Simulation summary

Calculations on antipolar orthorhombic (Pbca) HfO2 (clamped to the polar phase's (111) plane at -2% biaxial strain, in its own lowest orientation) with r²SCAN+rVV10 (remark: not checked against measurements) yield a calculated bandgap of 4.92 eV.
Calculations on nitrogen-doped t-ZrO2 (P42/nmc), anion-site dopant fraction 3.12%, compensating oxygen-vacancy fraction 1.56% of O sites (epitaxially constrained to the polar phase's -2% biaxially strained (111) plane, in its own most stable orientation, Zr32O61N2 cell) with r²SCAN+rVV10 (remark: not checked against measurements) yield a calculated bandgap (counting any defect levels) of 3.98 eV.